Calculated properties

[PBE] In3PAsSb in Imm2: formation energy from the elements = -0.17 eV per atom
[PBEsol] Cu6WTi in Pmm2: formation energy from the elements = 0.12 eV per atom
[PET-MAD-S 1.6 (machine-learned potential)] Al3PAsSb in P3m1: formation energy from the elements = -0.48 eV per atom
[PBE] SnC7 in P-43m: formation energy from the elements = 1.31 eV per atom
[MACE-MPA-0 (machine-learned potential)] Sn8AgCo in C222: formation energy from the elements = -0.02 eV per atom
[PBEsol] MoVTiN3 in P3m1: formation energy from the elements = -1.17 eV per atom
[TPSS] VBiSr2O6 in I4/m (remark: doubtful: it includes the strain energy of another functional's geometry): formation energy from the elements = -2.32 eV per atom
[MACE-MPA-0 (machine-learned potential)] MnFe3N in P4/mmm: formation energy from the elements = -0.10 eV per atom